DFT results

Experimentally, ZnS (phase not stated) has a density of 4.08 g/cm³ (CVD) and a cohesive energy of 615.51 kJ/mol (standard enthalpy of atomisation at 298 K).
Q: What does r2SCAN+rVV10 give for 8H-zinc sulphide?
A: The mass density is 4.18 g/cm^3, the E_hull (compound itself excluded from the hull) is -570 meV/atom and the crystal binding energy relative to isolated atoms is 3.34 eV atom⁻¹.